Calculations on rock-salt YbSe (Fm-3m) with r2SCAN+rVV10 yield an electronic DOS at the Fermi energy of 0.47 per eV per atom.
Calculations on TiSnS3 (Pnma) with r2SCAN+rVV10 shifted to the HSE06 gap yield a n∞ of 3.53, a high-frequency dielectric constant of 12.4, an index of refraction at 589 nm of 4.09, a zero-frequency electronic birefringence Δn(0) of 0.125, a birefringence value (Δn) at λ = 589 nm of 0.293 and an E_onset (direct absorption, α = 1/μm) of 1.03 eV.
Calculations on LaAu4In5 (C2/m) with r²SCAN yield a mean atoms-in-molecules (AIM) basin volume for La of 22.7 Å3, a mean atoms-in-molecules (AIM) basin volume for Au of 28.3 Å3 and a mean atoms-in-molecules (AIM) basin volume for In of 22.4 Å3.
Calculations on CrRh4CuGa2 (P4/mmm) with r²SCAN yield a modulus of rigidity of 86.2 GPa, a Young's modulus E of 228 GPa, a Poisson's coefficient ν of 0.32, a mass density of 10.4 g/cc, a bulk modulus (K) of 214 GPa and an elastic anisotropy (universal index) of 1.2.
Calculations on Li2(O2)Br2 (C2/m) with r2SCAN+rVV10 yield an EFG tensor eigenvalue Vzz for Li of 0.043 ×10²¹ V/m², a (Vxx − Vyy)/Vzz at the Li site of 0.17, an abs(CQ) for Li of 0.042 MHz, a maximum lithium nuclear quadrupole resonance (NQR) frequency of 0.021 MHz, an EFG tensor eigenvalue Vzz for Br of -2.90 ×10²¹ V/m² and a (Vxx − Vyy)/Vzz at the Br site of 0.20.
Calculations on NiAuGa (Cmcm) with r²SCAN yield an unscreened intraband plasma energy of 5.52 eV, a lowest unscreened intraband plasma energy over electric-field directions of 4.74 eV, a lowest plasmon excitation energy of 13.01 eV, a Q_LSP (−ε′/ε″) at 633 nm of 0.28, an absorptance averaged over the solar spectrum in the opaque limit of 37 % and a visible light transmittance of a 10 nm film of 30 %.
Calculations on Zr2NiN (Cmcm) with r²SCAN yield an ωp of 3.90 eV, a Fermi-surface rms average of vF of 3.43 ×10⁵ m/s, a ρ0λ product of 12.9 ×10⁻¹⁶ Ω m², a ħω_p,min of 3.23 eV, a maximum plasma energy ħω_p of 4.36 eV and a figure of merit ρλ along the optimal transport axis of 11.2 ×10⁻¹⁶ Ω m².
With r²SCAN, we obtain for NaCl-type TbN an elastic stiffness C11 of 351 GPa, an elastic stiffness C12 of 81.3 GPa and an elastic stiffness C44 of 126 GPa.